First-principles data

With PBEsol, we obtain for Zn2SSe in I-42d a volume of 20.7 Å³/atom. With PBEsol+D3, we obtain for Sn3Zn4GeN8 in #1 (at p = 15 GPa) a volume of 11.9 Å³/atom. Calculations on Cu2PdFe in #99 (uniaxial strain ε = -1% along [100]) with EAM (force field) yield a volume of 12.7 Å³/atom. Calculations on PtCdH6 in #148 with mBEEF yield a volume of 10.1 Å³/atom.